Computed values

* gas-phase reaction Rh(EtCp)(C2H4)2 + NH3 → Rh(NH2)(C2H4)2 + EtCpH: ωB97M(2)//PBE0-D3(BJ) (remark: not checked against measurements; the saddle lies below the separated products; the barrier from the reactants' complex may be much higher) enthalpy of activation at 298 K (one step, relative to separated reactants) 177.9 kJ/mol
* a-SiO2 with a free-OH surface coverage of 1.4 groups/nm², etch step (*O)3SiF + HCl(g) → (*O)2SiClF + *OH (HCl breaking the Si-O back bond), at the Si that starts bonded to F at 1.58, O at 1.62, O at 1.64 and O at 1.66 Å, whose 1.66 Å bond breaks, 1.45 nm² cell: HSE06-D3(BJ)//r2SCAN+rVV10 with a ωB97M-V cluster correction (remark: not checked against measurements; one patch of a glass that a learned potential made; one site of one small amorphous model; the surface is metastable, as it has a lower form) reactant adsorption energy (negative if bound) -0.31 eV, energy of the product state with respect to the non-interacting reactants -1.16 eV
* cubic Si (elemental silicon) (space group Fd-3m), in tension along [100], other stresses relaxed: HSE06 on r2SCAN geometries (remark: the same calculation in r2SCAN missed its lab check; a rough estimate, from a coarse k-mesh) ideal tensile strength (ITS) estimate at the critical strain from r2SCAN 31.1 GPa
* amorphous InGaZnO4 quenched at 3 K/ps, O atom (bonded to 1 In, 1 Ga and 1 Zn at 1.83 to 2.10 Å), defect-free, quenched sample 4: LAK on r2SCAN geometries (remark: such values missed their lab check; a learned potential made the glass) nuclear quadrupole coupling constant C_Q of ¹⁷O 3.16 MHz
* tetragonal Ti2N (dititanium nitride) (space group P42/mnm), Li_Ti center: RPBE on r2SCAN geometries (remark: not checked against measurements) defect formation energy of dissolved Li, chemical potentials fixed by bulk Li and bulk Ti 1.82 eV
* substrate-free ZrO2 film with a thickness of 6 cation layers, cut parallel to the (001) plane of the polar Pca21 crystal, polar axis c, with 1 × (O replaced by NH) on each face per 27 Å² cell, faces named by its polarization as cut: r2SCAN+rVV10 (remark: not checked against measurements; the film left that phase as it relaxed, and what it became depends on the search) mean nearest-neighbor cation–anion distance in cation layer 1 from the polarization's positive face 2.086 angstrom, mean nearest-neighbor cation–anion distance in cation layer 2 from the polarization's positive face 2.131 angstrom, mean nearest-neighbor cation–anion distance in cation layer 3 from the polarization's positive face 2.136 angstrom, mean nearest-neighbor cation–anion distance in cation layer 4 from the polarization's positive face 2.136 angstrom, mean nearest-neighbor cation–anion distance in cation layer 5 from the polarization's positive face 2.131 angstrom, mean nearest-neighbor cation–anion distance in cation layer 6 from the polarization's positive face 2.086 angstrom
* monoclinic AuAl (space group P21/m), 0.2 at.% excess Au, cell with β = 92°: r2SCAN + dilute-defect thermodynamics (remark: this method missed its lab check on diffusion in compounds) effective activation energy at 300 °C of diffusion by the Al vacancy, formation plus migration (across (100)) 1.13 eV, effective activation energy at 300 °C of diffusion by the Au interstitial, formation plus migration (across (100)) 2.26 eV
* L10 TiGa (space group P4/mmm), r2SCAN structure: hybrid DFT (HSE06) ρλ along the a axis at constant λ 9.12 ×10⁻¹⁶ Ω m², (ρ₀λ)_c, constant mean free path 13.2 ×10⁻¹⁶ Ω m², ρλ (constant λ, from direction-averaged σ) 10.2 ×10⁻¹⁶ Ω m²
* gas-phase reaction MoOF4 + cyclo[NHSiH2NHSiH2] → MoO(NHSiH2NHSiH2F)F3, second reactant: a molecular model of a silazane ring of two Si; surface modeled: silicon nitride: transition-state theory with Eckart tunneling on ωB97M-V//ωB97X-D3(BJ) (remark: not checked against measurements; a structure keeps a stray imaginary mode; overstated, as the saddle lies below the reactants) base-10 logarithm of the high-pressure-limit probability of reaction per collision at 100 °C -0.5, base-10 logarithm of the high-pressure-limit probability of reaction per collision at 200 °C -1.5, base-10 logarithm of the high-pressure-limit probability of reaction per collision at 300 °C -2.2, base-10 logarithm of the high-pressure-limit probability of reaction per collision at 400 °C -2.7
* surface decomposition of AlHCl* to AlCl* + H* on the Al termination of RuAl(100): rev-vdW-DF2 (remark: this method puts whole depositions too far uphill) ΔE_rxn (species adsorbed separately) 0.62 eV
* layered Ruddlesden-Popper perovskite Sr2TiO4, (001) film at -2% biaxial strain, space group I4/mmm, the ideal Ruddlesden-Popper cell's axes a ≤ b: DFT (LDA) (remark: the same calculation in r2SCAN+rVV10 missed its lab check; r2SCAN+rVV10 missed a lab check of how strain shifts anatase's soft mode) frequency of the soft mode polarized along a 175 1/cm, soft-mode frequency along the b axis 175 1/cm, soft-mode frequency along the c axis 221 1/cm, fraction of the a-axis ionic permittivity due to the soft mode 0.40, fractional soft-mode contribution to ε_ion along b 0.40, relative contribution of the soft mode to the lattice dielectric constant along c 0.35
* clean TiN(100), reaction [C4H9S]* + SiH2I2 → I* + [C4H9S]SiH2I at a full inhibitor layer of butanethiol (bound by BuSH → C4H9S* + ½ H2; 5.6 per nm²), 1.78 nm² cell: r2SCAN+rVV10 (remark: not checked against measurements; a higher saddle may lie on the way; an unconfirmed saddle; other bonds change too; the reference layer relaxed to a lower form) ETS relative to the separated reactants 1.52 eV, Ea from the adsorbed state 1.81 eV